DFT results

HSE predicts that the (Al_Sn–Al_Sn) defect complex in cassiterite (SnO2) (charge 0, spin 1, about C1 symmetry, nucleus: Al with 6 O at 1.84 to 2.12 Å, part of the defect, 2.12 Å from the atom with the most spin) has a N↑ − N↓ in the atom's Voronoi cell of -0.013 electrons, an integrated s spin density inside the atomic PAW sphere of -0.003 electrons, a p contribution to the site's PAW-sphere spin magnetisation of -0.006 electrons and an atomic d spin population ρd (PAW sphere) of -0.003 electrons.
HSE gives the (Vac_O–Hf_Al) defect complex in α-Al2O3 (space group R-3c) (charge -2, spin 1/2, about C1 symmetry, nucleus: Hf with 5 O at 2.10 to 2.33 Å, part of the defect and with the most spin) a N↑ − N↓ in the atom's Voronoi cell of 0.437 electrons, an integrated s spin density inside the atomic PAW sphere of 0.002 electrons, a p contribution to the site's PAW-sphere spin magnetisation of 0.008 electrons and an atomic d spin population ρd (PAW sphere) of 0.362 electrons.
HSE gives La on Hf's site next to a vacancy of O in HfSiO4 (space group I41/amd) (charge 0, spin 1/2, about Cs symmetry, nucleus: Hf with 7 O at 2.04 to 2.25 Å, 3.16 Å from the atom with the most spin) (remark: this charge is never the stable one) a N↑ − N↓ in the atom's Voronoi cell of 0.040 electrons, a p contribution to the site's PAW-sphere spin magnetisation of 0.001 electrons and an atomic d spin population ρd (PAW sphere) of 0.016 electrons.
HSE predicts that the (Sn_Si–Au_Si) defect complex in Si-I (charge 0, spin 1/2, about Cs symmetry, nucleus: Au with 3 Si at 2.36 to 2.40 Å and 1 Sn at 2.67 Å, part of the defect, 2.4 Å from the atom with the most spin) has a N↑ − N↓ in the atom's Voronoi cell of 0.174 electrons, an integrated s spin density inside the atomic PAW sphere of -0.002 electrons, a p contribution to the site's PAW-sphere spin magnetisation of 0.084 electrons and an atomic d spin population ρd (PAW sphere) of 0.035 electrons.